DFT results

- Ba2Cu2CoO2S2 in I4/mmm, (1 0 1)-oriented surface, S-terminated, with Cu beneath, from the bulk band edges: HSE06 EA 1.70 eV
- Cs2GeCl6 in Fm-3m, (1 1 1)-oriented surface, Cs-terminated, with 3 Cl beneath, from the bulk band edges: r²SCAN+rVV10 EA 4.28 eV